Computed values

LDA predicts that BiSbSeTe$_{2}$ [C2/m] has a volume of 30.7 Å³/atom.